Compound; Symmetry; Case; Functional; Result
ordered Hf0.25Ti0.75N; P4/mmm; +1% isotropic strain within the (001) plane; GFN1-xTB (tight binding); "energy relative to the unstrained structure 2.796 meV per atom; mean in-plane stress σ_∥ (positive = tensile) 4.251 GPa"
ordered Hf0.2Zr0.8N; I4/m; +1.2% isotropic strain within the (100) plane; MACE-MPA-0 (machine-learned potential); "energy relative to the unstrained structure 5.199 meV per atom; mean in-plane stress σ_∥ (positive = tensile) 5.635 GPa"
Ba2LaCu3O7; Pmmm; -0.8% isotropic strain within the (001) plane; DFT (PBEsol); "energy relative to the unstrained structure 1.695 meV per atom; mean in-plane stress σ_∥ (positive = tensile) -2.261 GPa"
PbGeSi14; P-42m; uniaxially strained by +1.6% along [001], zero transverse strain; DFT (PBE); "energy relative to the unstrained structure 2.307 meV per atom; uniaxial normal stress (compression negative) 2.139 GPa"
ordered Mg0.25Zn0.75Se; P3m1; +4.5% (0001) biaxial strain, out-of-plane dimension fixed; DFT-LDA; "energy relative to the unstrained structure 38.23 meV per atom; mean in-plane stress σ_∥ (positive = tensile) 5.587 GPa"
Au2CuGe3; P-3m1; +1.5% biaxial strain in the (0001) plane, other dimensions held; MACE-MPA-0 (machine-learned potential); "energy relative to the unstrained structure 4.608 meV per atom; mean in-plane stress σ_∥ (positive = tensile) 2.506 GPa"
NbWMo2Se8; Pmm2; +0.8% isotropic strain within the (010) plane; PBE+D3(BJ); "energy relative to the unstrained structure 1.615 meV per atom; mean in-plane stress σ_∥ (positive = tensile) 1.696 GPa"
PbSnSSe; P4/mmm; uniaxial strain ∥ [110]: +1%; PET-OMat-S (machine-learned potential); "energy relative to the unstrained structure 0.910 meV per atom; uniaxial normal stress (compression negative) 1.059 GPa"
ScTiCu2; P4/mmm; -2.4% isotropic strain within the (001) plane; MACE-MPA-0 (machine-learned potential); "energy relative to the unstrained structure 6.949 meV per atom; mean in-plane stress σ_∥ (positive = tensile) -2.719 GPa"
SiC3; R3m; +0.75% isotropic strain within the (0001) plane; SevenNet-0 (machine-learned potential); "energy relative to the unstrained structure 1.863 meV per atom; mean in-plane stress σ_∥ (positive = tensile) 4.904 GPa"
Ba2TiSnO6; P4/mmm; uniaxial strain ∥ [001]: +1.2%; PET-MAD-S 1.6 (machine-learned potential); "energy relative to the unstrained structure 1.443 meV per atom; uniaxial normal stress (compression negative) 2.812 GPa"
ScAuSi; P-6m2; -1.5% (0001) biaxial strain, out-of-plane dimension fixed; PET-MAD-S 1.6 (machine-learned potential); "energy relative to the unstrained structure 8.162 meV per atom; mean in-plane stress σ_∥ (positive = tensile) -5.122 GPa"